Calculated properties

a-TiO2 surface (4.1 OH·nm⁻²) after conversion of Mo(C6H6)2 to Mo(C6H6)* with C6H6 evolution, H2 adsorbed, 1.46 nm² periodic slab model
functional: rev-vdW-DF2//r2SCAN+rVV10
remark: not checked against measurements; one patch of a glass that a learned potential made; the precursor's own reaction is doubtful
E_ads of the molecule (negative = bound): -0.61 eV

bare (0001) face of ruthenium, tricarbonyl(trimethylenemethane)ruthenium adsorbed on a full inhibitor layer of pinacolborane (bound by HBpin → BC6H12O2* + ½ H2; 2.5 per nm²), 1.57 nm² periodic slab model
functional: rev-vdW-DF2//r2SCAN+rVV10
remark: not checked against measurements
E_ads of the molecule (negative = bound): -0.36 eV

bare (110) face of tungsten, HfCl4 adsorbed on a full inhibitor layer of 1,2-ethanedithiol (bound by ethanedithiol → C2H5S2* + ½ H2; 3.4 per nm²), less one molecule per cell,, 1.48 nm² periodic slab model
functional: r2SCAN+rVV10
remark: not checked against measurements
E_ads of the molecule (negative = bound): -2.64 eV

Si(100)-(2×1), with one NH2 and one H on each dimer, and every NH2 on the same side of the row, MoO2Cl2 adsorbed on a full inhibitor layer of butanethiol (bound by BuSH + NH2* → C4H9S* + NH3; 3.4 per nm²), 1.18 nm² cell
functional: HSE06-D3(BJ)//r2SCAN+rVV10
remark: not checked against measurements
E_ads of the molecule (negative = bound): -0.51 eV

bare amorphous HfO2, bis(ethylcyclopentadienyl)ruthenium adsorbed, 1.19 nm² cell
functional: optB88-vdW//r2SCAN+rVV10
remark: not checked against measurements; crowded by its periodic images; one patch of a glass that a learned potential made
E_ads of the molecule (negative = bound): -1.50 eV

non-crystalline SiO2 with 4.1 surface OH groups per square nanometer, tricarbonyl(trimethylenemethane)ruthenium adsorbed on a full inhibitor layer of phenylphosphonic acid (bound by PhPO3H2 + OH* → PC6H6O3* + H2O; 3.4 per nm²), 1.45 nm² periodic slab model
functional: HSE06-D3(BJ)//r2SCAN+rVV10
remark: not checked against measurements; one patch of a glass that a learned potential made; the slab has a lower form
E_ads of the molecule (negative = bound): -0.60 eV

bare TiN(100), WOCl4 adsorbed on a full inhibitor layer of aniline (bound by aniline → C6H6N* + ½ H2; 4.5 per nm²), less one molecule per cell,, 1.78 nm² cell
functional: optB88-vdW//r2SCAN+rVV10
remark: not checked against measurements
E_ads of the molecule (negative = bound): -3.31 eV

bare (111) face of copper, bis(ethylcyclopentadienyl)ruthenium adsorbed on a full inhibitor layer of isopropanol (bound by iPrOH → C3H7O* + ½ H2; 3.4 per nm²), less one molecule per cell,, 1.48 nm² periodic slab model
functional: r2SCAN+rVV10
remark: not checked against measurements
E_ads of the molecule (negative = bound): -1.04 eV

amorphous Al2O3 with 7.2 OH per nm², MoO2Br2 adsorbed on a full inhibitor layer of acetic acid (bound by AcOH + OH* → C2H3O2* + H2O; 5.4 per nm²), less one molecule per cell,, 1.11 nm² cell
functional: r2SCAN+rVV10
remark: not checked against measurements; one patch of a glass that a learned potential made; the reference layer relaxed to a lower form; the slab has a lower form
E_ads of the molecule (negative = bound): -1.15 eV

bare β-Mo2N(001), (dimethylamino)trimethylsilane adsorbed, 1.44 nm² periodic slab model
functional: optB88-vdW//r2SCAN+rVV10
remark: not checked against measurements; its electronic state is in doubt; r2SCAN+rVV10's magnetism here may be an artefact; the slab has a lower form
E_ads of the molecule (negative = bound): -1.44 eV

bare (110) face of molybdenum, MoO2Cl2 adsorbed on a full inhibitor layer of butanethiol (bound by BuSH → C4H9S* + ½ H2; 5.9 per nm²), less one molecule per cell,, 1.54 nm² periodic slab model
functional: r2SCAN+rVV10
remark: not checked against measurements; it binds more strongly between the inhibitors; the adsorbed precursor is ionized, so this holds only at about one per cell
E_ads of the molecule (negative = bound): -1.08 eV

NH2/NH-terminated amorphous Si3N4 (4.3 NH2/nm², 4.3 NH/nm²), HfCl4 adsorbed on a full inhibitor layer of pinacolborane (bound by HBpin + H* → BC6H12O2* + H2; 1.7 per nm²), 1.16 nm² periodic slab model
functional: r2SCAN+rVV10
remark: not checked against measurements; one patch of a glass that a learned potential made; the slab has a lower form
E_ads of the molecule (negative = bound): -1.62 eV

bare (0001) face of cobalt, bis(cyclopentadienyl)cobalt adsorbed on a full inhibitor layer of acetic acid (bound by AcOH → C2H3O2* + ½ H2; 6.8 per nm²), less one molecule per cell,, 1.47 nm² periodic slab model
functional: optB88-vdW//r2SCAN+rVV10
remark: not checked against measurements; its electronic state is in doubt; the inhibitors move aside, over an unknown barrier
E_ads of the molecule (negative = bound): -0.91 eV

bare cubic TaN(100), distorted, HfCl4 adsorbed on a full inhibitor layer of aniline (bound by aniline → C6H6N* + ½ H2; 3.9 per nm²), less one molecule per cell,, 1.54 nm² cell
functional: optB88-vdW//r2SCAN+rVV10
remark: not checked against measurements; its electronic state is in doubt; the ideal slab's distortion is peculiar to this cell
E_ads of the molecule (negative = bound): -2.67 eV